First-principles data

Calculations on a free-standing (101) slab of monoclinic (P21/c) HfO$_{2}$ with 8 cation layers (bare) with r2SCAN+rVV10 (remark: not checked against measurements) yield a mean bond length of O bound to 2 cations (at the surface) of 1.98 Å, a mean Bader charge of O bound to 2 cations (at the surface) of -1.26 e, a mean bond length of O bound to 3 cations (at the surface) of 2.11 Å, a mean Bader charge of O bound to 3 cations (at the surface) of -1.32 e, a mean bond length of O bound to 4 cations (at the surface) of 2.18 Å and a mean Bader charge of O bound to 4 cations (at the surface) of -1.36 e.
With r2SCAN+rVV10, we obtain for a Pca2_1 Hf$_{0.5}$Zr$_{0.5}$O$_{2}$ (101) slab in vacuum (4 cation layers) (polar axis c, Hf and Zr in alternate planes, bare) (remark: not checked against measurements) a mean bond length of O bound to 2 cations (at the polarization's negative face) of 1.99 Å, a mean Bader charge of O bound to 2 cations (at the polarization's negative face) of -1.25 e, a mean bond length of O bound to 3 cations (at the polarization's negative face) of 2.12 Å and a mean Bader charge of O bound to 3 cations (at the polarization's negative face) of -1.30 e.
Calculations on a free-standing (110) film of 5 cation layers cut from α-PbO2-type (Pbcn) SnO2 (indexed on a 4.7 × 5.7 × 5.2 Å cell, bare) with r2SCAN+rVV10 (remark: not checked against measurements) yield a mean bond length of O bound to 2 cations (at the surface) of 2.00 Å, a mean Bader charge of O bound to 2 cations (at the surface) of -1.19 e, a mean bond length of O bound to 3 cations (at the surface) of 2.06 Å and a mean Bader charge of O bound to 3 cations (at the surface) of -1.27 e.
Calculations on a free-standing (011) slab of nonpolar orthorhombic (Pbcn) ZrO$_{2}$ with 8 cation layers (indexed on a 5.0 × 5.6 × 5.2 Å cell, bare) with r2SCAN+rVV10 (remark: not checked against measurements; the Pbcn crystal isn't quite a minimum; the film left that phase as it relaxed, and what it became depends on the search) yield a mean bond length of O bound to 2 cations (at the surface) of 2.01 Å, a mean Bader charge of O bound to 2 cations (at the surface) of -1.27 e, a mean bond length of O bound to 3 cations (at the surface) of 2.09 Å and a mean Bader charge of O bound to 3 cations (at the surface) of -1.31 e.
With r2SCAN+rVV10, we obtain for an unsupported (112) thin film of I41/amd anatase TiO$_{2}$ with a thickness of 6 metal-atom layers (with 1 H2O taken up on each face per 29 Å² cell) (remark: not checked against measurements) a mean bond length of O bound to 2 cations (at the surface) of 1.87 Å, a mean Bader charge of O bound to 2 cations (at the surface) of -1.13 e, a mean bond length of O bound to 3 cations (at the surface) of 1.95 Å, a mean Bader charge of O bound to 3 cations (at the surface) of -1.15 e, a mean bond length of H2O bound to 1 cation (at the surface) of 2.15 Å and a mean Bader charge of H2O bound to 1 cation (at the surface) of 0.03 e.
Calculations on a substrate-free film with 7 layers of cations cut parallel to (010) from a theta-phase Al$_{2}$O$_{3}$ crystal (C2/m) (indexed on a 11.8 × 2.9 × 5.6 Å cell, bare) with r2SCAN+rVV10 (remark: not checked against measurements; it may have no barrier to the lower form; only metastable) yield a mean bond length of O bound to 2 cations (at the surface) of 1.69 Å, a mean Bader charge of O bound to 2 cations (at the surface) of -1.62 e, a mean bond length of O bound to 3 cations (at the surface) of 1.83 Å and a mean Bader charge of O bound to 3 cations (at the surface) of -1.66 e.
Calculations on a substrate-free GeO$_{2}$ film (tetragonal rutile, P42/mnm) with (100) orientation and 5 layers of cations (bare) with r2SCAN+rVV10 (remark: not checked against measurements) yield a mean bond length of O bound to 2 cations (at the surface) of 1.81 Å, a mean Bader charge of O bound to 2 cations (at the surface) of -1.17 e, a mean bond length of O bound to 3 cations (at the surface) of 1.93 Å and a mean Bader charge of O bound to 3 cations (at the surface) of -1.27 e.